DFT results

Q: What does DFT (LDA) give for trigonal ZnCd2SeTe2 (P3m1, trigonal)?
A: The computed band gap is 0.0 eV.

Q: What does hybrid DFT (HSE06) give for Sn3InO (Pm-3m) (+2% biaxial strain in the (001) plane, other dimensions held)?
A: The computed band gap is 0.0 eV.

Task: estimate the hybrid DFT (HSE06) result for cubic Sr6ZrO8 (Fm-3m, cubic) (at 2 GPa).
Answer: computed band gap 5.4 eV

Task: estimate the HSEsol result for monoclinic LaAs2P (Pm, monoclinic).
Answer: computed band gap 0.0 eV

Q: What does DFT-PBEsol give for cubic TaNiSi (F-43m, cubic) (-2% biaxial strain in the (001) plane)?
A: The computed band gap is 0.0 eV.

Task: estimate the DFT-PBEsol result for tetragonal Rh3Sn (I4/mmm, tetragonal) (-3% biaxial strain in the (100) plane, other dimensions held).
Answer: computed band gap 0.0 eV

Task: estimate the DFT-PBEsol result for thortveitite-type scandium pyrosilicate (-2.4% biaxial strain in the (001) plane).
Answer: computed band gap 4.5 eV

Task: estimate the hybrid DFT (HSE06) result for CsAgSnCl6 (P312) (+6.75% shear strain between [11-20] and [1-100]).
Answer: computed band gap 3.3 eV